DFT results

| Formula | System | Method | Remark | Thermodynamically stable charge state for all Fermi levels in the gap of amorphous InGaZnO₄ [e] |
|---|---|---|---|---|
| Cl-decorated O vacancy near the interface of amorphous Al₂O₃ on amorphous InGaZnO₄ | 0.2 Å into the amorphous InGaZnO4 from interface 1 | HSE | one site in one model; shallow levels aren't counted | 1 |
| model 2 of the a-SiO₂/a-InGaZnO₄ interface with a nearby oxygen vacancy | 1.2 Å into the amorphous InGaZnO4 from interface 1 | HSE | one site in one model; shallow levels aren't counted; the defect moves or rebonds away from this site; a nearby site is lower; a lower structure may be missing | 2 |
| O-vacancy defect near the interface of an amorphous HfO₂ film on amorphous InGaZnO₄ | 1.0 Å into the amorphous InGaZnO4 from interface 1 | HSE | one site in one model; shallow levels aren't counted; includes a wider rearrangement of the stack; a lower structure may be missing | 2 |